cubic Laves phase Zn2Hf
functional: rev-vdW-DF2
energy of a P63/mmc structure above this one: 0.001 eV/atom